DFT results

rev-vdW-DF2 run on CF2O/Pt(111) (remark: this method missed its lab check on binding energies) finished: Gibbs free energy change on adsorption (harmonic) at 200 °C and 10 Pa = 0.87 eV, Gibbs free energy change on adsorption (harmonic) at 300 °C and 10 Pa = 1.08 eV, Gibbs free energy change on adsorption (harmonic) at 400 °C and 10 Pa = 1.28 eV
r²SCAN+rVV10//rev-vdW-DF2 run on Al(C2H5)2Cl adsorbed on Al-terminated D023-ZrAl3(110) (remark: the same calculation in rev-vdW-DF2 missed its lab check on binding energies; some starts fell apart, so it may be short-lived) finished: Gibbs free energy change on adsorption (harmonic) at 200 °C and 10 Pa = -0.40 eV, Gibbs free energy change on adsorption (harmonic) at 300 °C and 10 Pa = -0.12 eV, Gibbs free energy change on adsorption (harmonic) at 400 °C and 10 Pa = 0.15 eV
optB88-vdW//rev-vdW-DF2 run on NH3 adsorbed on Sc/Si-terminated ScSi(010) (axes c < a < b) (remark: the same calculation in rev-vdW-DF2 missed its lab check on binding energies) finished: Gibbs free energy change on adsorption (harmonic) at 200 °C and 10 Pa = 0.00 eV, Gibbs free energy change on adsorption (harmonic) at 300 °C and 10 Pa = 0.20 eV, Gibbs free energy change on adsorption (harmonic) at 400 °C and 10 Pa = 0.40 eV
r²SCAN+rVV10//rev-vdW-DF2 run on Al(acac)(CH3)2 adsorbed on Al/Cu-terminated η2-CuAl(001) (axes b < c < a), acac: acetylacetonate (remark: the same calculation in rev-vdW-DF2 missed its lab check on binding energies) finished: Gibbs free energy change on adsorption (harmonic) at 200 °C and 10 Pa = -0.80 eV, Gibbs free energy change on adsorption (harmonic) at 300 °C and 10 Pa = -0.46 eV, Gibbs free energy change on adsorption (harmonic) at 400 °C and 10 Pa = -0.13 eV
rev-vdW-DF2 run on Ni(PF3)4 adsorbed on Al-terminated NiAl(100) (remark: this method missed its lab check on binding energies; some starts fell apart, so it may be short-lived) finished: Gibbs free energy change on adsorption (harmonic) at 200 °C and 10 Pa = 0.88 eV, Gibbs free energy change on adsorption (harmonic) at 300 °C and 10 Pa = 1.14 eV, Gibbs free energy change on adsorption (harmonic) at 400 °C and 10 Pa = 1.39 eV
optB88-vdW//rev-vdW-DF2 run on Al(CH3CH(CH2)CH3)2(EtCp) adsorbed on Al-terminated Ni2Al3(10-11) (remark: the same calculation in rev-vdW-DF2 missed its lab check on binding energies; an adsorbate's ring lies on the surface, and has nearly left its metal) finished: Gibbs free energy change on adsorption (harmonic) at 200 °C and 10 Pa = -0.77 eV, Gibbs free energy change on adsorption (harmonic) at 300 °C and 10 Pa = -0.45 eV, Gibbs free energy change on adsorption (harmonic) at 400 °C and 10 Pa = -0.12 eV
r²SCAN+rVV10//rev-vdW-DF2 run on Al(C2H5)Cl2 adsorbed on Al/Cu-terminated θ-CuAl2 (101) slab (remark: the same calculation in rev-vdW-DF2 missed its lab check on binding energies) finished: Gibbs free energy change on adsorption (harmonic) at 200 °C and 10 Pa = -0.39 eV, Gibbs free energy change on adsorption (harmonic) at 300 °C and 10 Pa = -0.13 eV, Gibbs free energy change on adsorption (harmonic) at 400 °C and 10 Pa = 0.13 eV
r²SCAN+rVV10//rev-vdW-DF2 run on CH3CH(CH3)NCCH2 adsorbed on Ni/Si-terminated NiSi(010) (axes b < a < c) (remark: the same calculation in rev-vdW-DF2 missed its lab check on binding energies) finished: Gibbs free energy change on adsorption (harmonic) at 200 °C and 10 Pa = -1.81 eV, Gibbs free energy change on adsorption (harmonic) at 300 °C and 10 Pa = -1.50 eV, Gibbs free energy change on adsorption (harmonic) at 400 °C and 10 Pa = -1.20 eV
rev-vdW-DF2 run on CH3NCH2/RuAl(110) with mixed Al/Ru termination (remark: this method missed its lab check on binding energies) finished: Gibbs free energy change on adsorption (harmonic) at 200 °C and 10 Pa = -0.59 eV, Gibbs free energy change on adsorption (harmonic) at 300 °C and 10 Pa = -0.31 eV, Gibbs free energy change on adsorption (harmonic) at 400 °C and 10 Pa = -0.03 eV
rev-vdW-DF2 run on SiF3CH3 on the Si-terminated ZrSi2(021) surface (axes c < a < b) (remark: this method missed its lab check on binding energies) finished: Gibbs free energy change on adsorption (harmonic) at 200 °C and 10 Pa = 0.85 eV, Gibbs free energy change on adsorption (harmonic) at 300 °C and 10 Pa = 1.07 eV, Gibbs free energy change on adsorption (harmonic) at 400 °C and 10 Pa = 1.29 eV
RPBE//rev-vdW-DF2 run on HfBr4/HfN(100) with mixed Hf/N termination (remark: the same calculation in rev-vdW-DF2 missed its lab check on binding energies) finished: Gibbs free energy change on adsorption (harmonic) at 200 °C and 10 Pa = -1.16 eV, Gibbs free energy change on adsorption (harmonic) at 300 °C and 10 Pa = -0.87 eV, Gibbs free energy change on adsorption (harmonic) at 400 °C and 10 Pa = -0.59 eV
optB88-vdW//rev-vdW-DF2 run on Al(C2H5)2I/Al3Sc(111) with mixed Al/Sc termination (remark: the same calculation in rev-vdW-DF2 missed its lab check on binding energies; an adsorbate has partly split; some starts fell apart, so it may be short-lived) finished: Gibbs free energy change on adsorption (harmonic) at 400 °C and 10 Pa = -0.12 eV
rev-vdW-DF2 run on IrO2 adsorbed on Ir(100) (remark: this method missed its lab check on binding energies) finished: Gibbs free energy change on adsorption (harmonic) at 200 °C and 10 Pa = -3.57 eV, Gibbs free energy change on adsorption (harmonic) at 300 °C and 10 Pa = -3.28 eV, Gibbs free energy change on adsorption (harmonic) at 400 °C and 10 Pa = -3.00 eV
r²SCAN+rVV10//rev-vdW-DF2 run on BH2OC(CH3)(CHC(CH3)(O)) on the (100) surface of rhodium (remark: the same calculation in rev-vdW-DF2 missed its lab check on binding energies; a lower, chelated state may have been missed; some starts fell apart, so it may be short-lived) finished: Gibbs free energy change on adsorption (harmonic) at 200 °C and 10 Pa = -1.43 eV, Gibbs free energy change on adsorption (harmonic) at 300 °C and 10 Pa = -1.13 eV, Gibbs free energy change on adsorption (harmonic) at 400 °C and 10 Pa = -0.84 eV
r²SCAN+rVV10//rev-vdW-DF2 run on SiF3N(CH3)2/CoSi2(110) with mixed Co/Si termination (remark: the same calculation in rev-vdW-DF2 missed its lab check on binding energies) finished: Gibbs free energy change on adsorption (harmonic) at 200 °C and 10 Pa = 0.64 eV, Gibbs free energy change on adsorption (harmonic) at 300 °C and 10 Pa = 0.91 eV, Gibbs free energy change on adsorption (harmonic) at 400 °C and 10 Pa = 1.19 eV
r²SCAN+rVV10//rev-vdW-DF2 run on adsorbed cyclo[CH(SiI3)CHCHCHCH] on tetragonal MoSi2(110) with Mo/Si termination (remark: the same calculation in rev-vdW-DF2 missed its lab check on binding energies; some starts fell apart, so it may be short-lived) finished: Gibbs free energy change on adsorption (harmonic) at 200 °C and 10 Pa = -1.44 eV, Gibbs free energy change on adsorption (harmonic) at 300 °C and 10 Pa = -1.14 eV, Gibbs free energy change on adsorption (harmonic) at 400 °C and 10 Pa = -0.85 eV
rev-vdW-DF2 run on HCHO adsorbed on (10-11)-oriented ε-TaN terminated by nitrogen atoms (remark: this method missed its lab check on binding energies) finished: Gibbs free energy change on adsorption (harmonic) at 200 °C and 10 Pa = -1.88 eV, Gibbs free energy change on adsorption (harmonic) at 300 °C and 10 Pa = -1.61 eV, Gibbs free energy change on adsorption (harmonic) at 400 °C and 10 Pa = -1.35 eV
r²SCAN+rVV10//rev-vdW-DF2 run on SiF3I bound to the Si-terminated (210) face of HfSi (unit cell with b < c < a) (remark: the same calculation in rev-vdW-DF2 missed its lab check on binding energies) finished: Gibbs free energy change on adsorption (harmonic) at 200 °C and 10 Pa = 0.47 eV, Gibbs free energy change on adsorption (harmonic) at 300 °C and 10 Pa = 0.71 eV, Gibbs free energy change on adsorption (harmonic) at 400 °C and 10 Pa = 0.95 eV